Compound  Case  Theory  Remark  Result
initially bare Si(111), with adatoms and rest atoms (2×2), after adsorbing 5.9 HCl per nm²  reaction HCl(g) → HCl(surface, split or whole), 1.53 nm² cell  rev-vdW-DF2//r2SCAN+rVV10  r2SCAN+rVV10 missed its lab check on metals; a rebuilt layer, which a real surface needn't reach  average reaction energy from zero to this coverage -2.13 eV; coverage-averaged reaction energy, 3.9 nm⁻² → this coverage -1.37 eV
H-capped 4H-SiC(000-1) with 3.1 H per nm² swapped for I (one H on every top C before exchange)  reaction H(surface) + HI(g) → I(surface) + H2(g), surface unit cell of 0.98 nm²  rev-vdW-DF2//r2SCAN+rVV10  r2SCAN+rVV10 missed its lab check on metals; on the hexagonally stacked one of this polytype's two terraces  average reaction energy from zero to this coverage 0.20 eV; coverage-averaged reaction energy, 1.0 nm⁻² → this coverage 0.21 eV
initially bare α-Al2O3(1-102), after replacing 4.1 O per nm² by 2 F each  reaction O(surface) + F2(g) → 2 F(surface) + 1/2 O2(g), 1.22 nm² cell  RPBE//r2SCAN+rVV10  not checked against measurements; a rebuilt layer, which a real surface needn't reach  average reaction energy from zero to this coverage -4.94 eV
Ge(110), with one H on each top Ge atom, after adsorbing 0.7 O per nm²  reaction 1/2 O2(g) → O(surface), 1.36 nm² cell  r2SCAN+rVV10  this method missed its lab check on metals  average reaction energy from zero to this coverage -2.55 eV
restructured form of adsorbate-free C54-TiSi2(001) after adsorbing 30.6 F per nm²  reaction 1/2 F2(g) → F(surface), surface unit cell of 1.57 nm²  rev-vdW-DF2//r2SCAN+rVV10  not checked against measurements; a rebuilt layer, which a real surface needn't reach  average reaction energy from zero to this coverage -3.99 eV; coverage-averaged reaction energy, 23.0 nm⁻² → this coverage -3.84 eV
GaN(0001) slab with F at three per four uppermost Ga atoms, after 1.0 N per nm² were each swapped for 3 F  reaction N(surface) + 3/2 F2(g) → 3 F(surface) + 1/2 N2(g), surface unit cell of 1.05 nm²  HSE06//r2SCAN+rVV10  not checked against measurements; a rebuilt layer, which a real surface needn't reach; the polar slab has an unscreened field  average reaction energy from zero to this coverage -9.99 eV